Simulation summary

| formula | space group | case | method | remark | result |
|---|---|---|---|---|---|
| TaCu₃Zn₂ intermetallic | No. 123 | neutral zinc on the copper site (Zn(Cu)) (14-fold site), 24-atom simulation cell, with respect to the elemental phases | SG4 | doubtful: it includes the strain energy of another functional's geometry | defect formation enthalpy ΔH_f 0.10 eV |
| Al₇NAs₆ | No. 146 | magnesium replacing aluminum (Mg(Al)) (site 1 of 3), 1 in every 21 substituted | r2SCAN | - | theoretical widest band gap in the vicinity of the Fermi level 1.649 eV; theoretical highest occupied to lowest unoccupied eigenvalue gap 0.000 eV |